Calculated properties

HSE06 run on Ga2SbSe4 (P4/nnc), Cl on Se's site finished: transition level above valence band (+1/-1) = 1.86 eV, transition level below conduction band (+1/-1) = 0.62 eV